We ran DFT-PBEsol on ZrTiV2N4 in Pmmm and found that its near-Fermi-level density of states (DOS, window half-width ≈ 0.2 eV) is 0.642 states/eV per atom, its VRH shear modulus G is 170.9 GPa, its Young's modulus (Voigt–Reuss–Hill average) is 429.0 GPa, its polycrystalline Poisson's ratio ν (Hill average) is 0.255, its polycrystalline longitudinal sound velocity is 9.003 km s⁻¹ and its S-wave velocity of the polycrystalline material is 5.163 km s⁻¹.
When Ru3 Ti5 in P4/mmm, no. 123 is calculated with r2SCAN+rVV10, the near-Fermi-level density of states (DOS, window half-width ≈ 0.2 eV) is 0.669 states/eV per atom.
We ran HISS on VPdGeSi in Pmn21 (on the lattice of HfPdGeSi) and found that its near-Fermi-level density of states (DOS, window half-width ≈ 0.2 eV) is 0.256 states/eV per atom, its spin polarisation near the Fermi level is -83.33 % and its largest atomic spin magnetic moment is 2.552 μB.
When Fe1 Hf1 Ni1 Si2 in I-4m2, no. 119 is calculated with MS-B86bl, the near-Fermi-level density of states (DOS, window half-width ≈ 0.2 eV) is 0.456 states/eV per atom.